Simulation summary

(0 0 1) orthorhombic V2Ni3 surface (Cmcm, no. 63), thickness t = 8.2 Å by r²SCAN+rVV10 → net magnetic moment μ 0.51 μB per atom
(0 0 1) orthorhombic Ca3CrN3 surface (Cmcm, no. 63), thickness t = 5.0 Å by r²SCAN+rVV10 → net magnetic moment μ 0.14 μB per atom
(0 0 1) inverse trirutile Cr2TeO6 surface, thickness t = 13.7 Å by hybrid DFT (HSE06) (remark: doubtful: the cell's symmetry or starting geometry may have kept it from a lower structure) → net magnetic moment μ 0.52 μB per atom
monoclinic MnFeCo3PtNi2 (P2/m, no. 10) by vdW-DF-cx → net magnetic moment μ 1.55 μB per atom
(1 0 0) orthorhombic MnFe3Co surface (Imm2, no. 44), thickness t = 3.6 Å by hybrid DFT (HSE06) → net magnetic moment μ 2.96 μB per atom
triclinic FePt3Ni2 (P-1, no. 2) by DFT (r2SCAN) → net magnetic moment μ 0.99 μB per atom
monoclinic TiNb5Co8Ag2 (P2/m, no. 10) by DFT (r2SCAN) → net magnetic moment μ 0.46 μB per atom
Cr4Al, (110)-oriented film, ~9 Å thick ({310} of the parent cubic lattice), outermost Cr replaced by Mn by DFT (LDA) (remark: doubtful) → net magnetic moment μ 0.34 μB per atom
ZrMnPt2, (100)-oriented film, with a thickness of about 8 Å by DFT (r2SCAN) → net magnetic moment μ 1.07 μB per atom
tetragonal CrPd2Au (P4/mmm, no. 123) by DFT (r2SCAN) → net magnetic moment μ 0.92 μB per atom
(0 0 1) monoclinic Pt5Ni4 surface (C2/m, no. 12), thickness t = 7.6 Å by vdW-DF → net magnetic moment μ 0.46 μB per atom
(0001) rhombohedral TiPt2Al4 surface (R-3m, no. 166), thickness t = 13.8 Å by DFT (r2SCAN) → net magnetic moment μ 0.13 μB per atom
cubic Tl2MnCl6 (Fm-3m, no. 225) by DFT (r2SCAN) → net magnetic moment μ 0.33 μB per atom
tetragonal MgEr2 (I4/mmm, no. 139) by PBEsol+SOC → net magnetic moment μ 1.44 μB per atom
tetragonal Pu2Ni2In (P4/mbm, no. 127) by DFT (LDA) (remark: not the ground state) → net magnetic moment μ 2.01 μB per atom
CaCo2As2 (P4/nmm), (100) surface, 4.0 Å film by optPBE-vdW → net magnetic moment μ 0.20 μB per atom
(1 0 0) tetragonal Co2NiAl surface (I-4m2, no. 119), thickness t = 5.4 Å by DFT-PBEsol → net magnetic moment μ 0.72 μB per atom
(1 1 0) cubic RuCoGa2 surface (Fm-3m, no. 225), thickness t = 4.1 Å by DFT (LDA) → net magnetic moment μ 0.35 μB per atom
PuOCl (P4/nmm), (100) surface, 9.8 Å film by DFT (r2SCAN) → net magnetic moment μ 1.67 μB per atom
Fe2PdNi6, (001)-oriented film, thickness ≈ 7 Å, indices referred to the ordered cell by DFT (LDA) → net magnetic moment μ 1.11 μB per atom
Co2Te2ClBr (Pmm2), sheet, 1 layer by r²SCAN+rVV10 → net magnetic moment μ 0.04 μB per atom
monoclinic Sr2Mn2SnO8 (C2/m, no. 12) by HISS → net magnetic moment μ 0.46 μB per atom
(10-10) trigonal Li3SmBi2 surface (P-3m1, no. 164), thickness t = 4.1 Å by PBEsol+SOC → net magnetic moment μ 0.92 μB per atom
hexagonal NdPtIn (P-62m, no. 189) by v2-sregTM → net magnetic moment μ 1.14 μB per atom
(1 1 0) CsCl-type ScCo surface, thickness t = 10.9 Å by r²SCAN+rVV10 → net magnetic moment μ 0.19 μB per atom
orthorhombic Rb2Co2NiS4 (Fmmm, no. 69) by hybrid DFT (HSE06) → net magnetic moment μ 0.22 μB per atom
RhCo3Ni2Al6 (C2/m) by DFT (r2SCAN) → net magnetic moment μ 0.21 μB per atom
Rh7Ni2 (P-31m), (10-10) surface, 7.9 Å film by r²SCAN+rVV10 → net magnetic moment μ 0.59 μB per atom
tetragonal Mg2Sc2Co (I4/mmm, no. 139) by DFT-PBEsol → net magnetic moment μ 0.12 μB per atom
(1 1 0) cubic MnNi2Zn surface (Fm-3m, no. 225), thickness t = 4.0 Å by DFT (r2SCAN) → net magnetic moment μ 1.24 μB per atom
(10-11) trigonal CaIr2O6 surface (P-31m, no. 162), thickness t = 6.6 Å by MVS → net magnetic moment μ 0.44 μB per atom
rhombohedral NpO2F2 (R-3m, no. 166) by rev-vdW-DF2 → net magnetic moment μ 0.20 μB per atom